First-principles data

With r2SCAN, we obtain for Cu1 Ga2 Pd4 Sc1 [#123] a lattice parameter along the a axis of 4.380 Å and a unit-cell edge length c of 6.190 Å.
With HSE06, we obtain for a Cd_Li center (3-fold site) in anticotunnite Li₂O (1 out of 32) a lattice parameter along the a axis of 5.174 Å, a b-axis length of 3.164 Å, a unit-cell edge length c of 5.891 Å, an average bond length at the dopant site (3 nearest neighbors) of 2.335 Å and a lattice volume change on a per-atom basis of 6.615 %.
With PBEsol, we obtain for Lu5 Sn3 [#193] a lattice parameter along the a axis of 8.644 Å and a unit-cell edge length c of 6.274 Å.
Calculations on Bi substituting for Sn (site 2 of 3) in La2Pd3TiSn4 [C222] (1 in 12) with r2SCAN yield a lattice parameter along the a axis of 6.351 Å, a b-axis length of 6.357 Å, a unit-cell edge length c of 11.55 Å, an average bond length at the dopant site (4 nearest neighbors) of 2.789 Å and a lattice volume change on a per-atom basis of 0.932 %.
Calculations on InGaAlP3 [Pm] with r2SCAN yield a lattice parameter along the a axis of 6.883 Å, a b-axis length of 3.962 Å and a unit-cell edge length c of 9.710 Å.
With r2SCAN, we obtain for Pt substituting for Ge in stannite Cu2HgGeS4 [I-42m] (1 in 4) a lattice parameter along the a axis of 5.453 Å, a unit-cell edge length c of 10.70 Å, an average bond length at the dopant site (4 nearest neighbors) of 2.308 Å and a lattice volume change on a per-atom basis of -0.047 %.
Calculations on a S_O center (next to 4 Nd) in pyrochlore Nd₂Sn₂O₇ (1 out of 28) with PBEsol yield a lattice parameter along the a axis of 10.63 Å, an average bond length at the dopant site (4 nearest neighbors) of 2.482 Å and a lattice volume change on a per-atom basis of 2.505 %.
Calculations on Au2 Ca5 [#2] with r2SCAN yield a lattice parameter along the a axis of 6.907 Å, a b-axis length of 7.728 Å and a unit-cell edge length c of 9.060 Å.